Simulation summary

With ωB97M-V//ωB97X-D3(BJ), we obtain for gaseous Mn(CO)(SMe2) (name: carbonyl(dimethyl sulfide)manganese) (remark: not checked against measurements; spin-contaminated) an adiabatic ionization energy of 5.05 eV. Calculations on gaseous SeCl(OtBu) (name: (tert-butoxo)chloroselenium) with PBE0-D3(BJ)//ωB97X-D3(BJ) (remark: not checked against measurements; the ion is at best metastable) yield an adiabatic ionization energy of 8.25 eV. Calculations on gaseous Cu(thd)2 (name: bis(2,2,6,6-tetramethyl-3,5-heptanedionato)copper) with ωB97M-V//ωB97X-D3(BJ) (remark: not checked against measurements; a ground state's spin is unsure) yield an adiabatic ionization energy of 7.59 eV. With ωB97M-V//ωB97X-D3(BJ), we obtain for gaseous YCl2(py) (name: dichloro(pyridine)yttrium) (remark: not checked against measurements) an AIE (cation rearranges) of 5.64 eV. Calculations on gaseous MoF5(SMe) (name: pentafluoro(methanethiolato)molybdenum) with B2GP-PLYP-D3(BJ)//ωB97X-D3(BJ) (remark: not checked against measurements; the ion is at best metastable) yield an adiabatic ionization energy of 9.68 eV. Calculations on gaseous Co(NH2)(iPr-amd) (name: amido(N,N'-diisopropylacetamidinato)cobalt) with ωB97M-V//ωB97X-D3(BJ) (remark: not checked against measurements; a ground state's spin is unsure) yield an adiabatic ionization energy of 7.17 eV. With ωB97M-V//ωB97X-D3(BJ), we obtain for gaseous Co(CO)2(py) (name: dicarbonyl(pyridine)cobalt) (remark: not checked against measurements) an adiabatic ionization energy of 5.37 eV. Calculations on gaseous ScCl(NMe2) (name: chloro(dimethylamido)scandium) with ωB97M-V//ωB97X-D3(BJ) (remark: not checked against measurements) yield an adiabatic ionization energy of 6.01 eV.